| crystal | symmetry | case | theory | remark | substitution energy [eV] |
|---|---|---|---|---|---|
| rhombohedral Ga$_{2}$Se$_{6}$Zn$_{3}$ | R3 | substitutional S on the Se site (site 1 of 4), 1/18 substitution | PBEsol | - | -0.30 |
| AgSnBi | F-43m | Hg substituting for Ag, 1 in 8 | r2SCAN | - | 0.31 |
| tetragonal MgS$_{4}$SnTl$_{2}$ | I$\bar{4}$2m | substitutional Ge on the Sn site, 1/4 substitution | r2SCAN | - | 0.07 |
| TiRu2NiAl2 | P4mm | Ga substituting for Al (next to 5 Al, 4 Ni, 4 Ru and 1 Ti), 1 in 8 | PET-MAD-S 1.6 (machine-learned potential) | - | 0.59 |
| B3Si | Imma | S substituting for Si (site 2 of 2), 1 in 8 | LDA | doubtful: it includes the strain energy of another functional's geometry | -0.42 |
| monoclinic Au$_{2}$Pt$_{7}$Sr$_{3}$ | C2/m | substitutional Ag on the Au site, 1/6 substitution | r2SCAN | - | 0.24 |
| orthorhombic GeRhTe | Pbca | substitutional Bi on the Te site, 1/8 substitution | HSE06 | doubtful: it includes the strain energy of another functional's geometry | 1.21 |
| orthorhombic AgBa$_{2}$In$_{4}$Pd$_{3}$ | C222 | substitutional Cd on the In site (site 2 of 3), 1/12 substitution | r2SCAN | - | 0.35 |